Simulation summary

HfRuP (P$\bar{6}$2m) by PET-OMat-S (machine-learned potential) => mean atomic volume 15.1 Å³/atom